Q: What does sX-LDA give for Zn2CdHgAs8 (C222, orthorhombic) (remark: doubtful: it includes the strain energy of another functional's geometry)?
A: The mixing enthalpy with respect to F222 ZnCdAs4 and F222 ZnHgAs4 is -0.077 meV/atom.